According to r2SCAN on PBEsol geometries, randomly placed interstitial H atoms in Co (P63/mmc) (3.1 per 100 lattice sites, begun with parallel moments) (remark: this functional tends to overestimate metals' moments) has a mean size of an atom's magnetic moment of 1.71 μB and a largest size of an atom's magnetic moment of 1.82 μB.

At the PBEsol level, amorphous CoAl (melt-quenched, begun with parallel moments) (remark: a learned potential made the glass) shows a mean size of an atom's magnetic moment of 0.21 μB and a largest size of an atom's magnetic moment of 1.23 μB.

At the LDA on PBEsol geometries level, antisite disorder in Os2Al3 (I4/mmm) (long-range order parameter 0.00, where 1 is ordered and 0 random, begun with parallel moments) (remark: the lattice partly rebuilt itself on relaxing; a cell changed shape, which a film might not allow) shows a mean size of an atom's magnetic moment of 0.00 μB and a largest size of an atom's magnetic moment of 0.00 μB.

At the PBEsol level, randomly distributed Al vacancies in Al3V (I4/mmm, #139) (D022 structure, 6.2 per 100 lattice sites, or 8% of the Al sites, begun with parallel moments) (remark: some moments ended antiparallel, which may not be the lowest order; a cell changed shape, which a film might not allow) shows a mean size of an atom's magnetic moment of 0.07 μB and a largest size of an atom's magnetic moment of 1.50 μB.